Q: What does DFT (r2SCAN) give for the O$_6$TeTl$_6$(01-12) surface (space group R-3) (TlO termination above Tl)?
A: The shift of the outer O atoms toward the vacuum, relative to the slab midplane is -0.12 Å and the shift of the outer Tl atoms toward the vacuum, relative to the slab midplane is 0.75 Å.

Q: What does DFT (r2SCAN) give for the (001) surface of orthorhombic MnP (space group Pnma) (ending in P over Mn)?
A: The shift of the outer P atoms toward the vacuum, relative to the slab midplane is 0.21 Å.

Task: estimate the DFT (r2SCAN) result for the NiO$_4$Zn$_2$(110) surface (space group Imma) (a half-occupied layer of Zn termination above ZnNiO$_4$).
Answer: shift of the outer Zn atoms toward the vacuum, relative to the slab midplane -0.70 Å

Q: What does DFT (r2SCAN) give for the AuLaO$_3$(010) surface (space group Pbcm) (LaO$_2$ termination above Au)?
A: The shift of the outer La atoms toward the vacuum, relative to the slab midplane is -0.21 Å and the shift of the outer O atoms toward the vacuum, relative to the slab midplane is -0.02 Å.

Q: What does DFT (r2SCAN) give for the GaGeLi(10-10) surface (space group P6$_3$mc) (a half-occupied layer of Li termination above GaGe)?
A: The shift of the outer Li atoms toward the vacuum, relative to the slab midplane is -0.28 Å.

Task: estimate the DFT (r2SCAN) result for the Ga$_5$Y$_3$(110) surface (space group Pnma) (Ga termination above a half-occupied layer of Ga, Ga and YGa).
Answer: shift of the outer Ga atoms toward the vacuum, relative to the slab midplane 0.02 Å

Q: What does DFT (r2SCAN) give for the (101) facet of zirconia (ZrO$_2$) (space group P4$_2$/nmc) (O termination above O and 2 Zr)?
A: The shift of the outer O atoms toward the vacuum, relative to the slab midplane is 0.01 Å.

Task: estimate the DFT (r2SCAN) result for the delafossite copper indium oxide(01-15) surface (a half-occupied layer of InO$_2$ termination above Cu).
Answer: shift of the outer In atoms toward the vacuum, relative to the slab midplane -0.22 Å

Task: estimate the DFT (r2SCAN) result for the Ba$_{10}$Cu$_5$O$_{17}$(001) surface (space group P-1) (a half-occupied layer of Cu termination above O and BaO).
Answer: shift of the outer Cu atoms toward the vacuum, relative to the slab midplane -0.49 Å

Q: What does DFT (r2SCAN) give for the BO$_9$Pr$_3$W(11-20) surface (space group P6$_3$) (Pr termination above Pr and 2 O)?
A: The shift of the outer Pr atoms toward the vacuum, relative to the slab midplane is -0.34 Å.

Q: What does r2SCAN+U give for the Ca$_5$MnO$_6$(201) surface (space group C2/m) (a half-occupied layer of Mn termination above O)?
A: The shift of the outer Mn atoms toward the vacuum, relative to the slab midplane is -0.27 Å.

Q: What does r2SCAN+U give for the Cs$_2$F$_6$KMo(100) surface (space group Fm-3m) (a half-occupied layer of Cs termination above F)?
A: The shift of the outer Cs atoms toward the vacuum, relative to the slab midplane is -0.34 Å.

Q: What does DFT (r2SCAN) give for the (2-1-12) surface of LaTiSbO6 (space group P312) (ending in O over 2 O)?
A: The shift of the outer O atoms toward the vacuum, relative to the slab midplane is -0.12 Å.

Task: estimate the DFT (r2SCAN) result for the (102) surface of Ti2CoPd (space group P4/mmm) (ending in Ti2CoPd over Ti2CoPd).
Answer: shift of the outer Ti atoms toward the vacuum, relative to the slab midplane 0.05 Å, shift of the outer Pd atoms toward the vacuum, relative to the slab midplane -0.13 Å and shift of the outer Co atoms toward the vacuum, relative to the slab midplane -0.31 Å

Q: What does DFT (r2SCAN) give for the (010) facet of calcium acid pyrophosphate (CaH$_2$P$_2$O$_7$) (space group C2/c) (2 H termination above 2 O and 2 O)?
A: The shift of the outer H atoms toward the vacuum, relative to the slab midplane is -0.53 Å.

Q: What does DFT (r2SCAN) give for the Cr$_3$Pt(111) surface (space group Pm-3n) (a half-occupied layer of Pt termination above 3 Cr)?
A: The shift of the outer Pt atoms toward the vacuum, relative to the slab midplane is -0.11 Å.

Task: estimate the DFT (r2SCAN) result for the ThCr2Si2-type As$_2$BaRu$_2$(101) surface (a half-occupied layer of Ba termination above Ru).
Answer: shift of the outer Ba atoms toward the vacuum, relative to the slab midplane -0.24 Å

Q: What does DFT (r2SCAN) give for the (001) surface of NdRu2P2 (space group I4/mmm) (ending in half a plane of Nd over P)?
A: The shift of the outer Nd atoms toward the vacuum, relative to the slab midplane is -0.40 Å.

Task: estimate the DFT (r2SCAN) result for the Ag$_2$Sc(110) surface (space group I4/mmm) (Ag2Sc termination above Ag2Sc).
Answer: shift of the outer Sc atoms toward the vacuum, relative to the slab midplane 0.02 Å and shift of the outer Ag atoms toward the vacuum, relative to the slab midplane -0.07 Å

Q: What does DFT (r2SCAN) give for the N$_7$Zr$_8$(110) surface (space group C2/m) (a half-occupied layer of N termination above 2 Zr)?
A: The shift of the outer N atoms toward the vacuum, relative to the slab midplane is -0.22 Å.

Task: estimate the DFT (r2SCAN) result for the AlCuSc$_2$(100) surface (space group P4/mmm) (a half-occupied layer of CuAl termination above 2 Sc).
Answer: shift of the outer Cu atoms toward the vacuum, relative to the slab midplane -0.19 Å and shift of the outer Al atoms toward the vacuum, relative to the slab midplane -0.39 Å

Q: What does DFT (r2SCAN) give for the AsBeGeP(010) surface (space group Cc) (BeP termination above GeAs)?
A: The shift of the outer Be atoms toward the vacuum, relative to the slab midplane is -0.47 Å and the shift of the outer P atoms toward the vacuum, relative to the slab midplane is 0.03 Å.

Q: What does r2SCAN+rVV10 give for the Hg$_2$MgSe$_3$(100) surface (space group Imm2) (Hg2MgSe3 termination above Hg2MgSe3)?
A: The shift of the outer Hg atoms toward the vacuum, relative to the slab midplane is -0.58 Å and the shift of the outer Mg atoms toward the vacuum, relative to the slab midplane is -0.51 Å.

Q: What does DFT (r2SCAN) give for the Mg$_2$OSe(100) surface (space group Pmmn) (Mg$_2$OSe termination above Mg$_2$OSe)?
A: The shift of the outer O atoms toward the vacuum, relative to the slab midplane is -0.12 Å and the shift of the outer Se atoms toward the vacuum, relative to the slab midplane is 0.16 Å.